| formula | system | theory | remark | result |
|---|---|---|---|---|
| aqueous cleavage of the Si-O bond of Si-OH at a corner of the cube Si8O12, whose other corners bear H (a cluster model of SiO2) by water (helped by H3PO4) | 3 extra explicit H2O, [etchant] = 1 M, associative alternative to the lowest pathway found | ωB97M-V/SMD//B3LYP-D4 | this method missed its lab check | free energy of activation ΔG$_{act}$ (25 °C, max. rise from reactants or any prior minimum) 86.3 kJ/mol |
| the aqueous cleavage of the Si-H bond of Si(SiH3)2(OH)-H (a cluster model of silicon) by HF with H3O⁺ | 3 further explicit waters, etchant at 1 mol/L, its parts already together, an alternative to the lowest path found, associative path | PBE0-D3(BJ)/SMD//B3LYP-D4 | this method missed its lab check | free energy of activation ΔG$_{act}$ (25 °C, max. rise from reactants or any prior minimum) 77.0 kJ/mol |
| reaction of Si(OSiH$_3$)$_2$(OH)–OH (model compound for SiO$_2$) with H$_3$PO$_4$ and the H$_3$O⁺ ion that cleaves the Si–O linkage in water | 3 more waters included explicitly, 1 mol dm⁻³ etchant with its components already associated, proceeds associatively, not by the lowest path found | r2SCAN-D4/SMD//B3LYP-D4 | this method missed its lab check | free energy of activation ΔG$_{act}$ (25 °C, max. rise from reactants or any prior minimum) 62.4 kJ/mol |
| oxidation of the Ge–Si bond in GeH(SiH$_3$)$_2$-SiH$_3$ (a cluster model of SiGe) by aqueous H$_2$O$_2$ in the presence of F⁻ | 3 explicit H2O added, c(etchant) = 1 mol/L, etchant parts already associated, alternative path other than the lowest, multistep oxidation | r2SCAN-D4/SMD//B3LYP-D4 | this method missed its lab check; rough, as a constrained structure stands in for a saddle; ωB97M-V's barriers for Ge and SiGe are far above those from measured etch rates | free energy of activation ΔG$_{act}$ (25 °C, max. rise from reactants or any prior minimum) 59.8 kJ/mol |
| hydrolysis of the silicon-oxygen (Si-O) bond of the SiO$_2$ model cluster SiF$_3$-OSiH$_3$ in water, promoted by ethanoic acid | microsolvated by 3 extra waters, 1 mol/L etchant, associative route | LC-ωPBE-D3(BJ)/SMD//B3LYP-D4 | this method missed its lab check | free energy of activation ΔG$_{act}$ (25 °C, max. rise from reactants or any prior minimum) 28.0 kJ/mol; log10 of the reaction rate per bond in 1/s from the Eyring equation at 25 °C with 1 M etchant 7.9 |
| H$_3$PO$_4$-mediated hydrolytic scission of the Si–O bond in aqueous Si(OH)$_3$-OSn(OH)$_3$ (a molecular model of tin silicate) | microsolvated by 3 extra waters, 1 mol/L etchant, associative route | PBE0-D3(BJ)/SMD//B3LYP-D4 | this method missed its lab check; the metal has fewer neighbors than in many solids, so may react far more easily than its film; the metal may hold too few waters; forms with a further bridge, which can be much lower, were left out | free energy of activation ΔG$_{act}$ (25 °C, max. rise from reactants or any prior minimum) 78.5 kJ/mol; log10 of the reaction rate per bond in 1/s from the Eyring equation at 25 °C with 1 M etchant -1.0 |
| aqueous oxidation of the Si-H bond of SiH$_2$(SiH$_3$)-H (a cluster model of silicon) by H$_2$O$_2$ with HF | 3 more H2O in the explicit shell, preassociated etchant at 1 mol/L, alternative to the lowest route, oxidation in one elementary step | r2SCAN-D4/SMD//B3LYP-D4 | this method missed its lab check | free energy of activation ΔG$_{act}$ (25 °C, max. rise from reactants or any prior minimum) 100.0 kJ/mol |
| OH⁻/N(CH$_3$)$_4$⁺ attack on the Si–N bond of Si(OSiH$_3$)$_2$(NH$_2$)–NHSiH$_3$ (SiON cluster model) in water | 3 more waters included explicitly, 1 mol dm⁻³ etchant with its components already associated, proceeds associatively, not by the lowest path found | PBE0-D3(BJ)/SMD//B3LYP-D4 | this method missed its lab check; ωB97M-V's Si-N barriers are far below those from measured etch rates | free energy of activation ΔG$_{act}$ (25 °C, max. rise from reactants or any prior minimum) 65.8 kJ/mol |
| aqueous-phase Si–N bond cleavage of Si(OSiH$_3$)$_2$(NH$_2$)–NHSiH$_3$ (silicon oxynitride cluster) by F⁻ in the presence of NH$_4$⁺ | reactants plus 3 explicit H2O, preformed etchant complex conc. 1 M, associative mechanism | ωB97M-V/SMD//B3LYP-D4 | this method missed its lab check; ωB97M-V's Si-N barriers are far below those from measured etch rates | free energy of activation ΔG$_{act}$ (25 °C, max. rise from reactants or any prior minimum) 38.0 kJ/mol; log10 of the per-bond transition state theory rate in s⁻¹ at 25 °C with 1 M preformed etchant complex 6.1 |
| HF-mediated Si–N bond cleavage in the Si(NH$_2$)$_3$-NH$_2$ cluster model of SiN_x in water | no added explicit waters, c(etchant) = 1 mol dm⁻³, via an associative pathway | ωB97M-V/C-PCM//B3LYP-D4 | this method missed its lab check; ωB97M-V's Si-N barriers are far below those from measured etch rates | free energy of activation ΔG$_{act}$ (25 °C, max. rise from reactants or any prior minimum) 35.0 kJ/mol; log10 of the reaction rate per bond in 1/s from the Eyring equation at 25 °C with 1 M etchant 6.7 |
| Si–O bond scission by the HF$_2$⁻ ion in water for the SiH(OSiH$_3$)$_2$–OSiH$_3$ cluster model of hydrogen silsesquioxane (HSQ) | extra explicit H2O: 3, etchant: 1 M, path: second alternative to the lowest found, mechanism: associative | ωB97M-V/SMD//B3LYP-D4 | this method missed its lab check; rough, as a constrained structure stands in for a saddle | free energy of activation ΔG$_{act}$ (25 °C, max. rise from reactants or any prior minimum) 54.6 kJ/mol |
| aqueous-phase B–O hydrolysis of the borosilicate glass model B(OH)$_2$–OSi(OH)$_3$ with H$_3$O⁺ as the acid | microsolvated by 4 extra waters, 1 mol/L etchant, associative route | PBE0-D3(BJ)/SMD//B3LYP-D4 | this method missed its lab check; probably too high, as the hydronium must stay beside the bond | free energy of activation ΔG$_{act}$ (25 °C, max. rise from reactants or any prior minimum) 61.0 kJ/mol; log10 of the reaction rate per bond in 1/s from the Eyring equation at 25 °C with 1 M etchant 2.1 |
| Ge–Ge bond breaking in GeH(GeH$_3$)(OH)–GeH$_3$ by hydrolysis under acid (H$_3$O⁺) in aqueous medium, a molecular model of germanium | adduct-free direct pathway, 1 M etchant, 3 added explicit waters | ωB97M-V/SMD//B3LYP-D4 | this method missed its lab check; probably too high, as the hydronium must stay beside the bond; ωB97M-V's barriers for Ge and SiGe are far above those from measured etch rates | free energy of activation ΔG$_{act}$ (25 °C, max. rise from reactants or any prior minimum) 168.7 kJ/mol; log10 of the reaction rate per bond in 1/s from the Eyring equation at 25 °C with 1 M etchant -16.8; dilute-limit log k at 25 °C (k = second-order Eyring rate constant per bond in M⁻¹ s⁻¹) -16.8 |
| cleavage of the Ti–O bond by HCl in water for the Ti(OH)$_2$F-OTi(OH)$_3$ cluster model of TiO$_2$ | 3 further explicit waters, etchant at 1 mol/L, its parts already together, a second alternative to the lowest path found, a path on which the metal first binds the new group | r2SCAN-D4/SMD//B3LYP-D4 | this method missed its lab check; the metal has fewer neighbors than in many solids, so may react far more easily than its film; the metal may hold too few waters; ωB97M-V's barriers on metals are below measured ones; forms with a further bridge, which can be much lower, were left out | free energy of activation ΔG$_{act}$ (25 °C, max. rise from reactants or any prior minimum) 45.9 kJ/mol |
| H$_2$O$_2$ cleavage of the Al-N bond in Al(NH$_2$)$_2$(NH$_3$)-NHAl(NH$_2$)$_2$(NH$_3$), a cluster model of AlN, in aqueous solution, with the O-O bond of H$_2$O$_2$ left intact | 3 additional explicit water molecules, 1 M etchant, alternative to the lowest pathway found, incoming group binds to the metal first | r2SCAN-D4/SMD//B3LYP-D4 | this method missed its lab check; the metal has fewer neighbors than in many solids, so may react far more easily than its film; the metal may hold too few waters; ωB97M-V's barriers on metals are below measured ones; forms with a further bridge, which can be much lower, were left out | free energy of activation ΔG$_{act}$ (25 °C, max. rise from reactants or any prior minimum) 57.7 kJ/mol |
| aqueous-phase reaction SiF$_3$-Si(SiH$_3$)$_2$GeH$_3$ + H2O (Si–Si cleavage, SiGe cluster model) | in neat water with 3 additional explicit waters, associative route | ωB97M-V/SMD//B3LYP-D4 | this method missed its lab check | free energy of activation ΔG$_{act}$ (25 °C, max. rise from reactants or any prior minimum) 72.4 kJ/mol; log10 of the Eyring rate constant per bond (s⁻¹) in pure water at 25 °C 0.1 |